Simulation summary

At the r2SCAN+rVV10 with HSE06 band edges level, C in an interstitial position in Ge4Se3S (P-1) (atomically ordered alloy) (remark: a lower state may be missing; a charge may not be stable) shows a (-/2-) thermodynamic transition level above the valence band edge of 0.54 eV and a (-/2-) thermodynamic transition level below the conduction band edge of 0.92 eV.
At the DD-r2SCAN level, the complex formed by H in an interstitial position and H in an interstitial position in monoclinic HfO2 (P2_1/c) (μ_tot(q = +1) = 1 μB, μ_tot(q = 0) = 0 μB, q = 0 in a metastable atomic configuration) (remark: one charge is never the lowest (negative U)) shows a (+/0) thermodynamic transition level above the valence band edge of 6.01 eV and a (+/0) thermodynamic transition level below the conduction band edge of 0.57 eV.
At the r2SCAN+rVV10 level, isolated Sc adatom on an unsupported hBN monolayer (remark: such values missed their lab check) shows a (2+/+) thermodynamic transition level above the valence band edge of -1.34 eV, a CTL (+2/+1) w.r.t. vacuum of -7.38 eV, a (+/0) thermodynamic transition level above the valence band edge of 2.02 eV and a CTL (+1/0) w.r.t. vacuum of -4.02 eV.
At the DD-PBE0 on r2SCAN geometries level, an interstitial Mg atom in Si-rich hydrogenated amorphous silicon nitride (a-SiN:H) containing 13 at.% H (most stable site in each amorphous cell, cell-averaged) (remark: not checked against measurements; the glass is a bond-switching model) shows a (2+/0) thermodynamic transition level above the valence band edge of 1.67 eV.
According to G0W0 from r2SCAN + r2SCAN relaxation energies, Si in an interstitial position in cubic Sc2O3 (Ia-3) (remark: a lower state may be missing; a charge may not be stable; the host's gap may be too narrow; not converged with the cell's size; not checked against measurements) has a (0/-) thermodynamic transition level above the valence band edge of 5.33 eV and a (-/2-) thermodynamic transition level above the valence band edge of 5.19 eV.
At the r2SCAN+rVV10 with spin–orbit coupling level, rhenium substituting for tungsten next to one hydrogen adatom in free-standing monolayer 2H-WSe2 (remark: the same atoms are lower as another defect; such values missed their lab check) shows a (2+/+) thermodynamic transition level above the valence band edge of -0.55 eV, a (2+/+) thermodynamic transition level below the conduction band edge of 1.97 eV, a CTL (+2/+1) w.r.t. vacuum of -5.64 eV, a (+/0) thermodynamic transition level above the valence band edge of 0.02 eV, a (+/0) thermodynamic transition level below the conduction band edge of 1.40 eV and a CTL (+1/0) w.r.t. vacuum of -5.07 eV.
According to DD-RSH-CAM, a Ge atom occupying an Al lattice site in alpha-AlF3 (remark: the host's gap may be too wide; this method missed its lab check) has a (+/-) thermodynamic transition level above the valence band edge of 10.47 eV and a (+/-) thermodynamic transition level below the conduction band edge of 5.05 eV.
At the HSE06 level, an Os atom occupying a Zr lattice site in monoclinic ZrO2 (P2_1/c) (lowest-energy configuration for each charge state) (remark: not checked against measurements) shows a (+/0) thermodynamic transition level above the valence band edge of 2.77 eV, a shift per unit pressure of the (+1/0) defect level measured from the valence band edge, E_T − E_V of 0 meV/GPa and a shift per unit pressure of the (+1/0) trap depth measured from the conduction band edge, E_C − E_T of -4 meV/GPa.